Calculated properties

triclinic ordered In0.5Al0.5P0.25Sb0.75 in P1, No. 1, bismuth on the antimony site (Bi(Sb)) (site 2 of 3), substituted fraction x = 1/12
functional: AM05
remark: doubtful: it includes the strain energy of another functional's geometry
substitution energy: 0.49 eV

orthorhombic CuGeO3 in Pmma, Te substituting for Cu, 1 in 8
functional: HSE06+D3(BJ)
remark: not the ground state; doubtful: it includes the strain energy of another functional's geometry
substitution energy: 2.89 eV

tetragonal CuO in P4_2/mmc, No. 131, gallium on the copper site (Ga(Cu)), substituted fraction x = 1/16
functional: DFT-HSE06
substitution energy: -2.12 eV

trigonal VSi2 in P3_212, No. 153, cobalt on the silicon site (Co(Si)), substituted fraction x = 1/18
functional: SevenNet-l3i5 (machine-learned potential)
substitution energy: 0.46 eV

orthorhombic La3Ru in Pnma, No. 62, gold on the ruthenium site (Au(Ru)), substituted fraction x = 1/8
functional: r2SCAN+rVV10
substitution energy: -0.86 eV

triclinic SnGe5 in P1, No. 1, antimony on the tin site (Sb(Sn)) (site 2 of 2), substituted fraction x = 1/6
functional: DFT (LDA)
remark: doubtful: it includes the strain energy of another functional's geometry
substitution energy: 0.62 eV

orthorhombic Si4C in Imm2, No. 44, arsenic on the silicon site (As(Si)) (site 2 of 5), substituted fraction x = 1/40
functional: DFT-r2SCAN
substitution energy: 1.35 eV

tetragonal CaLa2Zn3 in P4/mmm, No. 123, silver on the zinc site (Ag(Zn)) (next to 4 Ca and 4 La), substituted fraction x = 1/12
functional: DFT-r2SCAN
substitution energy: -0.04 eV

FeCoAl2 in P4/mmm, Ga substituting for Co, 1 in 8
functional: MACE-MPA-0 (machine-learned potential)
substitution energy: 1.53 eV

TaMo3S6Se2 in P-6m2, I substituting for Se, 1 in 8
functional: r2SCAN+D3(BJ)
substitution energy: 0.41 eV

orthorhombic perovskite YGaO3, selenium on the oxygen site (Se(O)) (4-fold site), substituted fraction x = 1/24
functional: vdW-DF-cx
remark: doubtful: it includes the strain energy of another functional's geometry
substitution energy: 5.96 eV

monoclinic TlSbP2S6 in P2_1, No. 4, selenium on the sulfur site (Se(S)) (site 4 of 6), substituted fraction x = 1/24
functional: DFT-PBEsol
remark: doubtful: the cell isn't fully relaxed
substitution energy: 0.30 eV

YRe4Si2 in P42/mnm, Ge substituting for Si, 1 in 8
functional: PET-OMAD-S (machine-learned potential)
substitution energy: 0.81 eV

M-GdTaO4, tungsten on the gadolinium site (W(Gd)), substituted fraction x = 1/4
functional: DFT-r2SCAN
substitution energy: 8.30 eV

YSc7N8 in Pmmm, Ti substituting for Sc (site 3 of 4), 1 in 14
functional: vdW-DF3-opt2
remark: doubtful: it includes the strain energy of another functional's geometry
substitution energy: 0.38 eV

cubic ZrAu2Ga in Fm-3m, No. 225, cadmium on the gold site (Cd(Au)), substituted fraction x = 1/16
functional: TM
remark: doubtful: it includes the strain energy of another functional's geometry
substitution energy: 0.92 eV